Calculated properties

With MS0, we obtain for Ti3MoNi2 in P4/mmm, #123 a DOS near E_F (about ±0.4 eV) of 1.007 states/eV per atom.